- MoW3Te8 (Imm2), -2% biaxial strain in the (010) plane: PBE0 calculated smallest direct gap 2.024 eV
- Sc2V2AsP3O16 (Cm), spins alternating (001) planes: r²SCAN calculated smallest direct gap 1.043 eV
- AlB5N5As (P-6m2): vdW-DF-C09 calculated smallest direct gap 0.676 eV
- H-type lanthanum disilicate, +0.75% uniaxial strain parallel to [010]: TM calculated smallest direct gap 4.974 eV
- Pb6SSe4Te (P3m1), +2.4% isotropic strain within the (0001) plane: r2SCAN50 calculated smallest direct gap 2.652 eV
- YKCs2Br6 (Fm-3m), +1.2% isotropic strain within the (001) plane: GLLB-SC calculated smallest direct gap 7.663 eV
- ScCsS2 (P6_3/mmc), at 1.5 gigapascals: GGA-PBEsol calculated smallest direct gap 2.465 eV
- Al4CdSbAs3Se (Pm): HSE06 calculated smallest direct gap 1.578 eV, hole mass (harmonic mean over directions) 0.303 m_e
- Be2BaNa2F8 (R-3m): SG4 calculated smallest direct gap 6.987 eV
- Sb2SnTeSe4 (P1): evGW0@r2SCAN calculated smallest direct gap 2.038 eV
- C18Br2F10N2S2 (P2_1/c), at 4 gigapascals: HSE06+D3 calculated smallest direct gap 2.756 eV
- Al6GaNAs6 (Cm): HSE06 calculated smallest direct gap 1.096 eV
- Ga4BPAs4 (Imm2), +1% isotropic strain within the (100) plane: PBE0 calculated smallest direct gap 1.659 eV
- Ga5P2AsSb2 (I-4m2), -1% isotropic strain within the (001) plane: r2SCAN+rVV10 calculated smallest direct gap 0.659 eV
- tetragonal CHN (I4mm), at 1 GPa: HSE06+D3 calculated smallest direct gap 8.466 eV, hole mass (harmonic mean over directions) 2.452 m_e
- ZrAu3NaTe4 (P-42m), -3.6% biaxial strain parallel to (100), zero out-of-plane strain: mTASK calculated smallest direct gap 1.340 eV